| Compound | Space group | System | expt. | Functional | Remark | Result |
|---|---|---|---|---|---|---|
| tetragonal Co-Pt-Ni compound Co3PtNi2 | I4_1/amd | - | - | PET-OMat-S (machine-learned potential) | - | lowest optical phonon at the zone centre (negative if imaginary) 84.07 cm⁻¹ |
| orthorhombic potassium barium bismuth oxide KBa2BiO5 | Immm | biaxially strained by -1% in the (010) plane | - | HSE06 | - | computed band gap 3.2 eV |
| rhombohedral Ca-Co-Ir-Pb compound Ca4Co3Ir3Pb2 | R-3m | (0001) biaxial strain, ε∥ = +3%, ε⊥ = 0 | - | PBEsol | - | computed band gap 0.0 eV |
| monoclinic ordered Pd2In0.5Ga2.5 | Cm | applied [010]–[100] shear of +6.75% | - | AM05 | - | density of states within about 0.2 eV of the Fermi level 0.291 states/eV per atom |
| trigonal ordered MoS1.75Te0.25 | P3m1 | - | - | GFN1-xTB (tight binding) | doubtful: it relaxed to a cell whose proportions differ from the given one's by over 8% | volume 18 Å³/atom |
| rhombohedral cobalt chromium gallium oxide Co2CrGaO6 | R3 | biaxially strained by -1.6% in the (0001) plane | - | PBEsol | - | strain normal to the (0001) plane 1.754 % |
| chalcopyrite AgAlSe2 | I-42d | -1% uniaxial strain along [001] | unstrained AgAlSe2 (chalcopyrite, I-42d): refractive index = 2.47 | r2SCAN | - | onset of strong absorption (10 per μm) 3.306 eV; reflectance at 589 nm 21.81 %; refractive index at 589 nm 2.748; extinction coefficient at 589 nm 0.100; refractive index at 193 nm 2.464; extinction coefficient at 193 nm 1.625 |
| trigonal strontium lead hafnium oxide Sr3PbHf2O9 | P-3m1 | - | - | HSE06 | - | computed band gap 4.8 eV |